DFT results

According to r2SCAN meta-GGA, Ni3RhSi2 in Pmc21 has an electrons per atom (filled shells, Ni 3d) of 8.9, a band centre from the Fermi level (filled shells, Ni 3d) of -2.29 eV, an electrons per atom (filled shells, Rh 4d) of 8.4, a band centre from the Fermi level (filled shells, Rh 4d) of -3.25 eV, an electrons per atom (filled shells, Si 3p) of 3.0 and a band centre from the Fermi level (filled shells, Si 3p) of -4.81 eV. As measured, NiPSe3 (C2/m) has an optical gap of 1.2 eV. At the HSE06 hybrid DFT level, NiPSe3 in R-3 shows a computed band gap of 2.4 eV. At the r2SCAN+rVV10 level, SrLa4Bi5 in Immm shows a unscreened plasma energy of free electrons of 2.20 eV, a least unscreened plasma energy over polarisations of 1.85 eV, a lowest plasmon of 9.37 eV, a sunlight absorbed by an opaque piece of 63 %, a daylight through a 10 nm film of 47 % and a width of hyperbolic range of 0.00 eV. At the r2SCAN meta-GGA level, Ru2AlAs in P4/mmm shows an absorption of a small sphere in water (400 to 700 nm) of 12 μm²/μm³ and an absorption of a small sphere in water (700 to 1350 nm) of 7.2 μm²/μm³. At the r2SCAN+U+rVV10 level, FeSeBr7 in Pc shows an elastic constant (C46) of 2.5 GPa. At the r2SCAN+rVV10 level, KPH2Cl8 in P-1 shows a volume of 22 Å³/atom. At the r2SCAN meta-GGA level, Y3RuO7 in C2221 shows a largest spin moment within a sphere of 1.56 μB, a mean spin splitting in the top 1 eV of filled states of 0.020 eV, a mean spin splitting in the bottom 1 eV of empty states of 0.008 eV and a best other order less best altermagnet of 1.4 meV per magnetic atom. At the r2SCAN meta-GGA level, TlAgCaF6 in P42nm shows an electrons per atom (filled shells, F 2p) of 5.7 and a band centre from the valence band top (filled shells, F 2p) of -3.90 eV. According to r2SCAN meta-GGA, Fe2Pd4Au3 in C2/m has a mean Bader basin volume (Fe) of 11.0 Å³, a mean Bader basin volume (Pd) of 15.6 Å³ and a mean Bader basin volume (Au) of 17.7 Å³. According to r2SCAN meta-GGA, NiRh6Pt in C2/m has an energy of formation of 0.0 eV/atom. According to r2SCAN+U, CrF2 in P21/c has a net moment of 1.3 μB/atom. At the HSE06 hybrid DFT level, Cu3Au4In in I4/mmm shows a computed band gap of 0.0 eV. According to r2SCAN+rVV10, Mn2B2C10O11Br2 in C2/c has an energy of formation of -0.8 eV/atom. According to r2SCAN meta-GGA, SrRhGa4Ge2 in P4/mmm has a mean Bader basin volume (Sr) of 18.8 Å³, a mean Bader basin volume (Rh) of 20.7 Å³, a mean Bader basin volume (Ga) of 16.6 Å³ and a mean Bader basin volume (Ge) of 24.2 Å³. At the r2SCAN meta-GGA level, KEuMnH6 in F-43m shows an other spins edge below the valence band top of 1.56 eV and an other spins edge above the conduction band bottom of 0.54 eV. According to r2SCAN meta-GGA, Hf3Pd5 in P4/mmm has an energy of formation of -0.8 eV/atom. At the r2SCAN+U+rVV10 level, (H3O)2LiTiF6 in C2/m shows an energy above hull of 40 meV/atom and a density of 2.32 g/cm³. According to r2SCAN meta-GGA, LiPa5Se8 in I-4 has a mean Bader charge (Li) of 0.91 e, a mean Bader charge (Pa) of 1.80 e and a mean Bader charge (Se) of -1.24 e. At the r2SCAN shifted to the HSE06 gap level, Zn2Se3O8 in C2/c shows a refractive index at long wavelengths of 1.87, an electronic permittivity of 3.51, a refractive index at 589 nm of 1.91, a birefringence at long wavelengths of 0.174, a birefringence at 589 nm of 0.196 and a Abbe number of 33. At the r2SCAN meta-GGA level, Ta3Ni4 in I4/mmm shows a states at Fermi level with spin-orbit coupling of 0.46 per eV per atom and a cohesive energy with spin-orbit coupling of 6.11 eV/atom. According to r2SCAN meta-GGA, the 121Sb nuclear gamma resonance (NGR) spectrum of MnCoSb in P4/nmm has an isomer shift against InSb (Sb) of 1.29 mm/s, a quadrupole coupling (Sb) of 3.40 mm/s, a field gradient Vzz (Sb) of -7.75 ×10²¹ V/m² and a field gradient's asymmetry (Sb) of 0.00. At the r2SCAN+rVV10 level, NaBa3US6 in R-3c shows a mean Bader charge (Na) of 0.86 e, a mean Bader charge (Ba) of 1.50 e, a mean Bader charge (U) of 2.13 e and a mean Bader charge (S) of -1.25 e. When RuAsTe (arsenopyrite type, P21/c) is measured, the density is 8.58 g/cm³ (298 K, X-ray density). According to r2SCAN meta-GGA, RuAsTe in P21 has an energy above hull of 82 meV/atom, a cohesive energy of 4.20 eV/atom, a density of 8.43 g/cm³ and a formation energy with spin-orbit coupling of -0.386 eV/atom. According to r2SCAN+rVV10, Na3LiBr4 in Cmmm has a mean Bader basin volume (Na) of 9.3 Å³, a mean Bader basin volume (Li) of 4.2 Å³ and a mean Bader basin volume (Br) of 40.6 Å³. At the r2SCAN+U level, FeSc(AsO4)2 in I-4m2 shows a largest spin moment within a sphere of 4.12 μB. According to r2SCAN meta-GGA, Cu4Hf7S16 in R3m has a distance to the next valence band of 0.00 eV. According to r2SCAN+rVV10, PuHBr4 in P-1 has an energy of formation of -1.3 eV/atom. At the r2SCAN meta-GGA level, Ca2Ni6GeC in R-3m shows a volume of 14 Å³/atom. According to r2SCAN meta-GGA, Y2IrPt3Al4 in P-4m2 has a resistivity times mean free path along worst axis of 21.0 ×10⁻¹⁶ Ω m². At the r2SCAN meta-GGA level, Zr2RhPt3Si4 in P-4m2 shows a colour CIELAB (L*) of 77, a colour CIELAB (a*) of 1, a colour CIELAB (b*) of 0.00 and a colour CIELAB (C*) of 1. At the r2SCAN meta-GGA level, RhAu8 in I4/mmm shows an energy of formation of 0.1 eV/atom. At the HSE06 hybrid DFT level, Hf2TiC3 in Pnma shows a computed band gap of 0.0 eV.